Cd5HgS3Te3 (Cm); r2SCAN; formation energy: -0.6 eV/atom
Ti6V2FePt3N3 (C2/m); MACE-MPA-0 (machine-learned potential); formation energy: -1.1 eV/atom
V3CoNi2Si3 (P3m1); r2SCAN; formation energy: -0.1 eV/atom
MgHf2Ir3 (P4/mmm); r2SCAN; formation energy: -0.9 eV/atom